Calculated properties

Formula	Symmetry	System	Functional	Remark	Result
Si0.5Ge0.5(001) channel strained to Si with HfO2/SiO2 as gate dielectric	-	Si dangling bond (backed by one Ge, one O and one Si) with added F (charge 0; 0.2 Å into the Si0.5Ge0.5 from the Si0.5Ge0.5/SiO2 interface at the channel's upper face; nearest its centre are F at 0.8 Å, Si at 0.8 Å and O at 2.1 Å) in a stack	PBEsol on HSE06 geometries	atoms' shifts narrowly missed their lab check; one small model of the interface; the alloy is an ordered stand-in	initial-state Si 2p binding-energy shift caused by the defect (one atom 3.5 Å from the defect's centre) -0.06 eV; initial-state O 1s binding-energy shift caused by the defect (one atom 3.6 Å from the defect's centre) -0.01 eV; initial-state Si 2p binding-energy shift caused by the defect (one atom 3.6 Å from the defect's centre) -0.05 eV; initial-state Si 2p binding-energy shift caused by the defect (one atom 3.7 Å from the defect's centre) 0.09 eV; initial-state O 1s binding-energy shift caused by the defect (one atom 3.7 Å from the defect's centre) -0.01 eV; initial-state Si 2p binding-energy shift caused by the defect (one atom 3.8 Å from the defect's centre) 0.03 eV
non-crystalline In2O3	-	O atom (bonded to 3 In; 3.18 Å from the defect) at an O vacancy with one H 3.3 Å away (charge -1; as H on metal; the missing O was bonded to 3 In; the metals nearest to the vacant site are In at 1.4 Å, In at 1.9 Å, In at 2.3 Å, In at 3.1 Å and In at 3.8 Å)	LAK on r2SCAN geometries	such values missed their lab check; a learned potential made the glass; metals trap two of the electrons, and in HSE06 such forms are almost never as stable as charge +1	quadrupole coupling C_Q of ¹⁷O 4.18 MHz
NH2/NH-terminated β-Si3N4(0001) (6.0 and 6.0 nm⁻², respectively)	-	etch step (*N)2Si(OH)2 + H3PO4(g) → (*N)Si(OH)2(OPO(OH)2)···*NH (H3PO4 adding across the Si-N back bond; once the site has reacted with 1 H2O; the site also has a dative bond to *NH2), 1.50 nm² cell	transition-state theory on HSE06-D3(BJ)//r2SCAN+rVV10	r2SCAN+rVV10 missed its lab check on barriers; a higher saddle may lie on the way	log10 of the rate constant of crossing the barrier in s⁻¹ (from the adsorbed state, 25 °C) -0.8; log10 of the rate constant of crossing the barrier in s⁻¹ (from the adsorbed state, 250 °C) 5.4; log10 of the rate constant of crossing the barrier in s⁻¹ (from the adsorbed state, 600 °C) 8.8
wurtzite-structure AlN containing 8.33 at.% beryllium and 8.33 at.% titanium relative to total cations	-	stress-free, one quasi-random Al40Be4Ti4N48 cell	r2SCAN+rVV10	the same calculation in HSE06 missed its lab check	theoretical band gap (counting any defect levels) 2.39 eV
a-InGaO (In:Ga = 1:5)	-	Ga atom (bonded to 5 O; to 4 O without the defect; 2.29 Å from the defect) at interstitial H (charge -1; as a hydroxyl; nearest metals Ga at 2.3 Å, Ga at 2.7 Å, Ga at 2.7 Å, Ga at 2.7 Å and In at 2.8 Å)	DFT (r2SCAN)	not checked against measurements; a learned potential made the glass; metals trap two of the electrons, and in HSE06 such forms are almost never as stable as charge +1; includes a lasting rearrangement of the glass; without the cell's charged background, about 0.2 eV higher per unit of positive charge; with the core hole its sign may differ	initial-state Ga 1s binding-energy shift (relative to its element's mean in the defect-free film) -0.09 eV; initial-state Ga 1s binding-energy shift (relative to the same atom without the defect) 0.21 eV
amorphous In-Zn oxide (In:Zn = 2:1)	-	O atom (of those within 4 Å) whose 1s level changes most at interstitial H (charge -1)	HSE06 ΔSCF on r2SCAN geometries	not checked against measurements; a learned potential made the glass; some sites may ionize in a larger cell; some sites aren't minima in HSE06; some sites include a lasting rearrangement of the glass; most sites probably have a lower form	scatter (1σ) of the core-level O 1s binding-energy shift (over 33 sites) 0.38 eV
GaAl7N8	No. 8	substitutional Pd impurity at the Ga site (Pd(Ga)), an ordered alloy	hybrid DFT (HSE06)	-	distance from the Pd atom to its nearest neighbour, N (charge -1) 2.12 Å; displacement of the Pd atom from the lattice site (charge -1) 0.06 Å; distance from the Pd atom to its nearest neighbour, N (charge -2) 2.16 Å; displacement of the Pd atom from the lattice site (charge -2) 0.26 Å; distance from the Pd atom to its nearest neighbour, N (charge -3) 2.18 Å; displacement of the Pd atom from the lattice site (charge -3) 0.37 Å
interstitial C near the interface of amorphous HfO2 on amorphous In3GaZn2O8	-	0.9 Å into the amorphous In3GaZn2O8 from interface 2, bonded to 3 O at charge +4, bonded to 1 In + 2 O at charge +2	hybrid DFT (HSE06)	one site in one model; one charge is only metastable; includes a wider rearrangement of the stack; not converged with the cell's size; its depth differs with its charge; this method missed its lab check	transition level above valence band of amorphous In3GaZn2O8 (+4/+3) 4.39 eV; transition level below conduction band of amorphous In3GaZn2O8 (+4/+3) -2.13 eV; transition level above valence band of amorphous HfO2 (+4/+3) 4.39 eV; transition level below conduction band of amorphous HfO2 (+4/+3) 1.17 eV
shorted metal-ferroelectric-metal structure of Pca2_1 Hf0.5Zr0.5O2(001) with Ta-terminated TaN(111) as top and bottom electrodes	-	8 cation planes thick, ordered alloy, rock-salt TaN strained to fit the film, abrupt single-domain model, polarization counted from cubic fluorite, with 1/2 O added for each outermost cation at its top interface, at the top electrode	spin-polarized r2SCAN+rVV10 on geometries relaxed without spin	the same calculation in r2SCAN+rVV10 missed its lab check; an electrode reconstructed; includes any change in the interface's bonding	change in the electron barrier on polarization switching (pointing away from the electrode minus toward it) -0.39 eV
hydrogenated a-SiC containing 42 atom % H (Si40C44H60 supercell)	-	reaction Si-C + CH3OH → Si-OCH3 + H-C of one molecule with one Si-C bond, mean over 3 typical bonds	rev-vdW-DF2 on r2SCAN+rVV10 geometries	the same calculation in r2SCAN+rVV10 missed its lab check on reaction energies; the glass is a bond-switching model	reaction energy (from the free gas and the empty glass, negative if favourable) 1.06 eV
hydroxylated m-HfO2(-111) (2.3 terminal OH and 2.3 μ-OH per nm²)	-	band of the Hf-O stretch of OH bonded to two Hf (mixed with the bend of OH bonded to two Hf; antisymmetric Hf-O stretch of O bonded to four Hf; the higher in wavenumber of 2 such; one mode per cell) at the reacting site after the step O-HfCl3* + H2O → O-HfCl2(OH)* + HCl (earlier: HfCl4 binds at O-H and loses Cl as HCl), 1.3 nm² cell	r2SCAN+rVV10	such values missed their lab check in r2SCAN+rVV10; the product may have lower forms	harmonic wavenumber 605 cm-1
anatase-type TiO2–SnO2 superlattice with (001) stacking	-	2 and 1 cation planes in turn, stress-free, space group I41/amd, the ideal anatase cell's axes a ≤ b	DFT (LDA)	the same calculation in r2SCAN+rVV10 missed its lab check	soft-mode frequency along a 130 cm-1; soft-mode frequency along b 130 cm-1; soft-mode frequency along c 406 cm-1; soft-mode share of the ionic permittivity along a 0.42; soft-mode share of the ionic permittivity along b 0.42; soft-mode share of the ionic permittivity along c 0.79
dissociation of adsorbed SiHCl3 into adsorbed SiCl3 and H on Co/Si-terminated CoSi(100) at a preadsorbed Si coverage of 13.7 nm⁻²	-	1.17 nm² cell	harmonic transition-state theory on RPBE//rev-vdW-DF2	may be too fast, as any rise to the separated fragments isn't counted	log10 of the reaction probability per collision from the gas (300 °C) -13.9
fluorinated rutile SnO2(110) (9.3 F/nm²)	-	ligand transfer F* + AlCl(CH3)2 → Cl* + AlF(CH3)2, which hands Cl to a top Sn atom (originally bonded to 5 O and 1 F), 1.29 nm² cell	r2SCAN+rVV10	not checked against measurements; its electronic state is in doubt; sensitive to the slab's thickness	adsorption energy before reaction (negative if bound) -1.46 eV
InGaAs2	-	recoiling Ga atom, CuAu-ordered zinc blende structure, bonded to 4 As, 144-atom cell at 0 K, kicked along [-0.61 -1 0.69], 12° from pointing at a bonded neighbour, on a line that passes 0.5 Å from the As atom 2.4 Å ahead, one trajectory after a recoil of 15.7 eV	r2SCAN molecular dynamics	-	kinetic energy of the struck atom (at 58.98 fs) 0.58 eV; kinetic energy of the struck atom (at 87.72 fs) 0.43 eV; kinetic energy of the struck atom (at 132.87 fs) 0.20 eV; kinetic energy of the struck atom (at 192.89 fs) 0.08 eV; kinetic energy of the struck atom (at 290.39 fs) 0.60 eV; kinetic energy of the struck atom (at 440.39 fs) 0.09 eV
aqueous-phase oxidation of In(OH)2(H2O)-AsH2 (a model cluster for InAs) with H2O2 at the In-As bond	-	6 further explicit waters, etchant at 1 mol/L, multistep oxidation	ωB97M-V/SMD//B3LYP-D4	this method missed its lab check; probably too high, as this functional overestimates saddles with a long O-O bond; includes the metal's uptake of water; the metal may hold too few waters	electronic energy of the second transition state relative to the separated reactants (As-O forms, In-As breaks, O-O breaks and H transfer) 28.0 kJ/mol
an N vacancy near the interface of Si3N4 on GaN(1-100)	-	1.3 Å into the amorphous Si3N4 from interface 2, at a site bonded to 3 Si	hybrid DFT (HSE06)	one site in one model; a metastable level; the defect moves or rebonds away from this site; not converged with the cell's size; this method missed its lab check	transition level above valence band of amorphous Si3N4 (+2/+1) 0.86 eV; transition level below conduction band of amorphous Si3N4 (+2/+1) 3.58 eV
SiO2/Si3N4 stack	-	Si atom (bonded to 3 N at 1.70 to 1.74 Å and 1 Br at 2.20 Å; bonded to the added Br; 2.0 Å into the amorphous Si3N4 from the interface) at a Si dangling bond (backed by three N) with added Br (charge 0; 2.6 Å into the amorphous Si3N4 from the interface) in a stack	r2SCAN ΔSCF on HSE06 geometries	atoms' shifts narrowly missed their lab check; one small model of the interface; the frozen core made Si's shifts 12% too large in test molecules	core-level Si 2p binding-energy shift (relative to the mean line inside the amorphous Si3N4 without the defect) 0.47 eV
amorphous 2:1:2 indium-gallium-zinc oxide	-	O atom (bonded to 3 In and 1 Zn; 3.00 Å from the defect) at interstitial H (charge -1; as H on metal; nearest metals Ga at 1.6 Å, Ga at 1.9 Å, Zn at 3.1 Å, In at 3.1 Å and Ga at 3.4 Å)	DFT (r2SCAN)	not checked against measurements; a learned potential made the glass; usually not the lowest form at this charge; includes a lasting rearrangement of the glass; without the cell's charged background, about 0.2 eV higher per unit of positive charge; with the core hole its sign may differ	initial-state O 1s binding-energy shift (relative to its element's mean in the defect-free film) -0.12 eV; initial-state O 1s binding-energy shift (relative to the same atom without the defect) 0.02 eV
HZO	No. 7	substitutional F impurity at the O site complexed with a substitutional Al impurity at the Hf site (F(O)–Al(Hf)), polar orthorhombic phase, Hf and Zr in alternate (001) planes, charge -1, spin 1/2, on the O site with 2 Hf and 1 Zr at a mean 2.11 Å, about C1 symmetry, nucleus: Al with 5 O at 1.89 to 2.00 Å and 1 F at 1.93 Å, part of the defect, 4.05 Å from the atom with the most spin	DD-PBE0 on HSE06 geometries	-	quadrupole coupling eQVzz/h of ²⁷Al 4.54 MHz; net spin on the atom (in its Voronoi cell) 0.000 electrons
Si(001) with an overlayer of HfO2	-	O atom (bonded to 1 H at 0.96 Å and 2 Hf at 2.11 to 2.19 Å; bonded to the added H; 2.3 Å into the amorphous HfO2 from the interface) at an O vacancy with added 2 H (charge +2; 1.4 Å into the amorphous HfO2 from the interface) in a stack	hybrid DFT (HSE06)	one small model of the interface; the passivant doesn't stay bonded at the defect	intrinsic-atomic-orbital (IAO) charge of O (ground state) -0.75 e
initially bare Mo(100), then modified (added N: 1.3 per nm²)	-	recoil ejection of MoN from the surface, kick along the outward normal to the group MoN as a whole with ligands that it shared with its neighbours, which has 9 Mo-Mo and 4 N-Mo bonds to the surface and whose Mo lies 0.60 Å below the highest atom, 0.79 nm² cell at 0 K, one trajectory after a recoil of 8.047 eV, the departing fragment being the kicked atoms with any ligands that hung on them, less any that have broken away	r2SCAN molecular dynamics	-	magnetic moment within the departing fragment's atomic spheres (at 190.84 fs) 4.54 μB; magnetic moment within the departing fragment's atomic spheres (at 202.06 fs) 4.55 μB
wurtzite CdSe	P63mc	Bi on Se's site	DD-RSH-CAM	a charge may not be stable; a further charge may be stable; this method missed its lab check	highest stable charge 5 e
HO2⁻ oxidation of the silicon–hydrogen bond of SiH2(OH)-H in aqueous medium	-	3 further explicit waters, etchant at 1 mol/L, multistep oxidation	ωB97M-V/SMD//B3LYP-D4	this method missed its lab check; the change with temperature is unreliable	Gibbs energy barrier at 80 °C (largest rise from the reactants or any minimum reached first) 64.8 kJ/mol; log10 of the Eyring rate per bond in s⁻¹ (80 °C, 1 mol/L of etchant) 3.3
the aqueous cleavage of the Si-N bond of Si(NH2)2F-N(SiH3)2 (a cluster model of silicon nitride) by water (helped by NH3)	-	3 further explicit waters, etchant at 1 mol/L, an alternative to the lowest path found, associative path	r2SCAN-D4/SMD//B3LYP-D4	this method missed its lab check; ωB97M-V's Si-N barriers are far below those from measured etch rates	Gibbs energy barrier at 25 °C (largest rise from the reactants or any minimum reached first) 64.1 kJ/mol
wurtzite GaN	P63mc	F on N's site next to S on N's site, in its lowest form at each charge	hybrid DFT (HSE06)	the pair may not be bound; not checked against measurements	relaxation volume (charge +3, Fermi level at the valence band top) 20.9 Å³; relaxation volume (charge +3, Fermi level at the conduction band bottom) 39.2 Å³; slope of the formation energy with tensile biaxial strain in the (001) plane (charge +3, Fermi level at the valence band top) -489 meV/%; slope of the formation energy with tensile strain under uniaxial stress along [100] (charge +3, Fermi level at the valence band top, minimum over orientations) -169 meV/%; slope of the formation energy with tensile strain under uniaxial stress along [100] (charge +3, Fermi level at the valence band top, maximum over orientations) -164 meV/%
Pca2₁ HfO2 with Ba on 6.25% and W on 6.25% of the cation sites	-	stress-free, one quasi-random Hf28Ba2W2O64 cell	r2SCAN+rVV10	not checked against measurements	theoretical band gap (counting any defect levels) 2.68 eV
a-InGaO (In:Ga = 2:1)	-	In atom (bonded to 5 O at 2.05 to 2.49 Å), defect-free, quenched sample 6	DFT (r2SCAN)	such values missed their lab check, which had only other elements; a learned potential made the glass	quadrupole coupling C_Q of ¹¹⁵In 173 MHz; field-gradient asymmetry η 0.51
hexagonal lanthana	No. 164	substitutional Cr impurity at the La site (Cr(La)), charge -2, spin 5/2, about C1 symmetry, nucleus: La with 7 O at 2.39 to 2.76 Å, 5.4 Å from the atom with the most spin	DD-PBE0 on HSE06 geometries	this charge is never the stable one; the ground state is unsure	net spin on the atom (in its Voronoi cell) 0.004 electrons
hydrolytic Ge–N bond cleavage with H3O⁺ in acidic aqueous solution (oxidised germanium nitride surface modelled as a GeF3-NH2 cluster)	-	3 further explicit waters, etchant at 1 mol/L, associative path	DLPNO-CCSD(T)/CBS//B3LYP-D4 plus ωB97M-V/SMD solvation	this method missed its lab check	Gibbs energy of the reactant complex relative to the separated reactants (25 °C) 36.9 kJ/mol; Gibbs energy of the first transition state relative to the separated reactants (Ge-O forms, 25 °C) 39.0 kJ/mol; Gibbs energy of the first intermediate relative to the separated reactants (adduct, 25 °C) 28.6 kJ/mol; Gibbs energy of the second intermediate relative to the separated reactants (adduct, 25 °C) -9.5 kJ/mol; Gibbs energy of the third transition state relative to the separated reactants (Ge-O forms, 25 °C) 1.9 kJ/mol; Gibbs energy of the third intermediate relative to the separated reactants (adduct, 25 °C) -44.2 kJ/mol
a-GaZnO (Ga:Zn = 2:1)	-	O atom (bonded to 3 Ga and 1 Zn; 3.28 Å from the defect) at interstitial H (charge +1; as a hydroxyl; nearest metals Ga at 2.4 Å, Ga at 2.5 Å, Zn at 2.5 Å, Ga at 2.6 Å and Ga at 3.4 Å)	DFT (r2SCAN)	such values missed their lab check; a learned potential made the glass; includes a lasting rearrangement of the glass; the sign means little, as η is near 1	quadrupole coupling C_Q of ¹⁷O 2.22 MHz; field-gradient asymmetry η 0.93
BiSbTe3	No. 10	substitutional Re impurity at the Bi site (Re(Bi)), an ordered alloy, in the growth that favours it most, with chemical potentials relative to the elements of -0.07 eV for Re and -0.34 eV for Bi	r2SCAN+rVV10 with HSE06 band edges	an unsure finite-size correction; the defect may not keep this charge in a larger cell; not checked against measurements	formation energy with Fermi level at valence band top (charge +3) 1.95 eV; formation energy with Fermi level at valence band top (charge +2) 1.81 eV